{"compound": "originally adsorbate-free (111) facet of bixbyite Y2O3 after an uptake of 9.3 HCl per nm²", "system": "1.94 nm² slab cell", "method": "r2SCAN+rVV10", "remark": "a rebuilt layer, which a real surface needn't reach; from a provisional projection", "mean Cl-Y ICOHP (added Cl bonded to 3 Y) [eV]": -2.44, "mean Cl-Y bond order ICOBI (added Cl bonded to 3 Y)": 0.35}